Calculated properties

When t-phase (P42/nmc) HfO2 with Ce dopants on 12.5% of cation sites filling adjacent cation planes in turn, planes normal to b in the polar phase (fully relaxed Hf28Ce4O64 supercell) is calculated with r2SCAN+rVV10, the crystallographic density is 10.085 g cm⁻³ and the effective polar phonon frequency is 148 cm⁻¹. We ran DFT-PBEsol on C atoms dispersed at random in the lattice interstices of CoSi2 (Fm-3m) (defect-to-lattice-site ratio 12.1:100, DFT site search used to set the initial position) (remark: the interstitials may not be on their most stable site; the lattice partly rebuilt itself on relaxing; some light atoms bonded to each other; not fully relaxed) and found that its volumetric mass density is 4.86 g cm⁻³ and its volumetric strain with respect to the ideal crystal with an equal number of sites (error bar of at least 0.5 percentage points) is 8.6 %. When solid Al(C4H11N)(Me)Cl2 (C4H11N has SMILES CC(C)(C)N) (molecular solid, SG P212121, 4 f.u./primitive cell) is calculated with rev-vdW-DF2, the dens. is 1.307 g cm⁻³, the smallest unit cell dimension is 6.171 angstrom, the intermediate unit cell dimension is 10.151 angstrom, the longest unit-cell edge is 15.097 angstrom and the lowest optic mode frequency at the Brillouin-zone centre is 23 cm⁻¹. When Lu-doped wurtzite AlN with Lu on 16.7% of cation sites ((0001) thin film under +2% biaxial strain, one quasirandom Al40Lu8N48 supercell) is calculated with r2SCAN+rVV10, the crystallographic density is 4.745 g cm⁻³, the effective frequency of polar phonons polarised perpendicular to c is 597 cm⁻¹ and the c-axis effective polar phonon wavenumber is 513 cm⁻¹. When amorphous Ir45Ta55 (nonmagnetic calculation) is calculated with RPBE on rescaled r2SCAN cells (remark: not checked against measurements; a learned potential made the glass), the mass-to-volume ratio is 17.83 g cm⁻³. When bulk solid Os3(CO)12 (molecular crystal, space group P21/c, Z = 4 in the primitive cell) is calculated with rev-vdW-DF2, the dens. is 3.610 g cm⁻³, the lattice repeat distance along the unique axis is 14.680 angstrom and the lowest optic mode frequency at the Brillouin-zone centre is 20 cm⁻¹. We ran r2SCAN+rVV10 on Sr-doped wurtzite Zn0.67Mg0.33O with Sr on 4.17% of cation sites (fully relaxed, single Zn30Mg16Sr2O48 SQS) and found that its crystallographic density is 4.749 g cm⁻³, its effective frequency of polar phonons polarised perpendicular to c is 432 cm⁻¹ and its c-axis effective polar phonon wavenumber is 393 cm⁻¹. We ran DFT-PBEsol on H atoms dispersed at random in the lattice interstices of Ti (P6_3/mmc) (c = 6.2/100 per lattice site) and found that its volumetric mass density is 4.73 g cm⁻³ and its volumetric strain with respect to the ideal crystal with an equal number of sites (error bar of at least 0.5 percentage points) is 0.5 %. When wurtzite Zn0.67Mg0.33O with yttrium substituted on 4.17% of cation sites and a compensating cation-vacancy concentration of 2.08% of cation sites (fully relaxed, single Zn29Mg16Y2O48 SQS) is calculated with r2SCAN+rVV10, the crystallographic density is 4.710 g cm⁻³, the effective frequency of polar phonons polarised perpendicular to c is 435 cm⁻¹ and the c-axis effective polar phonon wavenumber is 364 cm⁻¹. When Mg-doped wurtzite ZnO with Mg on 66.7% of cation sites (fully relaxed, single Mg32Zn16O48 SQS) is calculated with r2SCAN+rVV10, the crystallographic density is 3.826 g cm⁻³, the effective frequency of polar phonons polarised perpendicular to c is 486 cm⁻¹ and the c-axis effective polar phonon wavenumber is 431 cm⁻¹. We ran r2SCAN+rVV10 on monoclinic (P21/c) ZrO2 with Ga on 3.12% of the cation sites and Ta on 3.12% of the cation sites (stress-free, one quasi-random Zr30GaTaO64 cell) and found that its crystallographic density is 5.976 g cm⁻³ and its effective polar phonon frequency is 346 cm⁻¹. We ran r2SCAN+rVV10 on (Al, Ta)-codoped t-Hf0.5Zr0.5O2 (P42/nmc) with dopants on 3.12% and 3.12% of cation sites, respectively (fully relaxed, single Hf15Zr15AlTaO64 SQS) and found that its crystallographic density is 8.245 g cm⁻³. We ran r2SCAN+rVV10 on vacancy-compensated Ba-doped Hf0.5Zr0.5O2 (monoclinic, P21/c) with 3.12% Ba on cation sites and 1.56% vacancies on O sites (+3% biaxial strain relative to the polar phase's (111) plane, lowest-energy orientation for this phase, one Zr16Hf15BaO63 SQS cell) and found that its crystallographic density is 7.989 g cm⁻³ and its effective polar phonon frequency is 329 cm⁻¹. When monoclinic (P21/c) Hf0.5Zr0.5O2 with N on 3.12% of the anion sites and compensating vacancies on 1.56% of the O sites (clamped to the polar phase's (001) plane at 0% biaxial strain, in its own lowest orientation, one quasi-random Hf16Zr16O61N2 cell) is calculated with r2SCAN+rVV10, the crystallographic density is 7.996 g cm⁻³ and the effective polar phonon frequency is 352 cm⁻¹. We ran r2SCAN+rVV10 on polar orthorhombic ZrO2 (space group Pca2_1) with 3.12% of the cations replaced by Al and 1.56% of the anions replaced by F (fully relaxed, single Zr31AlO63F SQS) and found that its crystallographic density is 5.955 g cm⁻³ and its effective polar phonon frequency is 305 cm⁻¹. We ran r2SCAN+rVV10 on tetragonal (P42/nmc) Hf0.5Zr0.5O2 with Gd on 6.25% of the cation sites and compensating vacancies on 1.56% of the O sites (clamped to the polar phase's (111) plane at -1% biaxial strain, in its own lowest orientation, one quasi-random Hf15Zr15Gd2O63 cell) (remark: the tetragonal cell is distorted, and is tetragonal only on average) and found that its crystallographic density is 8.298 g cm⁻³ and its effective polar phonon frequency is 204 cm⁻¹. When tetragonal Hf0.5Zr0.5O2 (P42/nmc) whose cation sites are 3.12% Al and 3.12% Sc and whose O sites are 1.56% vacant for charge compensation (fully relaxed, single Hf15Zr15AlScO63 SQS) is calculated with r2SCAN+rVV10 (remark: the tetragonal cell is distorted, and is tetragonal only on average), the crystallographic density is 8.019 g cm⁻³ and the effective polar phonon frequency is 229 cm⁻¹. We ran r2SCAN+rVV10 on polar orthorhombic (Pca21) ZrO2 with Al on 12.5% of the cation sites and Ta on 12.5% of the cation sites (fully relaxed, single Zr24Al4Ta4O64 SQS) and found that its crystallographic density is 6.313 g cm⁻³ and its effective polar phonon frequency is 293 cm⁻¹. When polar o-HfO2 with 3.12% of the cations replaced by Sr and 1.56% of the O sites left vacant as compensation ((001) thin film under 0% biaxial strain, one quasirandom Hf31SrO63 supercell) is calculated with r2SCAN+rVV10, the crystallographic density is 10.312 g cm⁻³ and the effective polar phonon frequency is 306 cm⁻¹. We ran r2SCAN+rVV10 on vacancy-compensated Al-doped ZrO2 (monoclinic, P21/c) with 12.5% Al on cation sites and 3.12% vacancies on O sites (fully relaxed, single Zr28Al4O62 SQS) and found that its crystallographic density is 5.558 g cm⁻³ and its effective polar phonon frequency is 343 cm⁻¹. When anti-site disordering in CuAl (C2/m) (LRO parameter 0.50, ordered = 1, random = 0) is calculated with DFT-PBEsol (remark: not fully relaxed), the volumetric mass density is 5.40 g cm⁻³ and the volumetric strain with respect to the ideal crystal with an equal number of sites (error bar of at least 0.5 percentage points) is 2.2 %. We ran DFT (r2SCAN) on amorphous Ta50N32O18 (nonmagnetic calculation) (remark: not checked against measurements; a learned potential made the glass) and found that its mass-to-volume ratio is 13.16 g cm⁻³ and its density of states at the Fermi level is 0.28 states/(eV atom). When random vacancies on the Mo sublattice of MoSi2 (I4/mmm) (defect-to-lattice-site ratio 5.8:100, corresponding to 17% of the molybdenum positions) is calculated with DFT-PBEsol, the volumetric mass density is 5.74 g cm⁻³ and the volumetric strain with respect to the ideal crystal with an equal number of sites (error bar of at least 0.5 percentage points) is -1.5 %. When a random distribution of Al on the Mo sublattice of Mo3Al (Pm-3n) (defect-to-lattice-site ratio 12.0:100, corresponding to 16% of the molybdenum positions) is calculated with DFT-PBEsol, the volumetric mass density is 7.85 g cm⁻³ and the volumetric strain with respect to the ideal crystal with an equal number of sites (error bar of at least 0.5 percentage points) is 0.8 %.